gaseous Rh(NMe2)3, name: tris(dimethylamido)rhodium by ωB97M-V//ωB97X-D3(BJ) -> Rh 4d share of the extra electron's orbital in the relaxed anion 55 %, N 2p share of the extra electron's orbital in the relaxed anion 28 %, H 1s share of the extra electron's orbital in the relaxed anion 7 %, root-mean-square radius of the extra electron's orbital in the relaxed anion 1.8 Å